First-principles data

| crystal | space group | case | method | result |
|---|---|---|---|---|
| HfTe5 | Cmcm | -1% biaxial strain in the (010) plane | PBE+D3(BJ) | longest distance from Te to its first shell of neighbours 3.452 Å; strain normal to the (010) plane 0.337 % |
| In$_{2}$TeS | Ima2, #46 | at 1 GPa | r²SCAN | longest distance from Te to its first shell of neighbours 2.816 Å; change in volume -3.764 % |